We ran PBE+U on Cs<sub>2</sub>F<sub>12</sub>Mn<sub>3</sub>Sn (R-3m) and found that its volume is 19.0 Å³/atom.

When CuBiTe2 (P3m1) is calculated with SevenNet-l3i5 (machine-learned potential), the volume is 33.1 Å³/atom.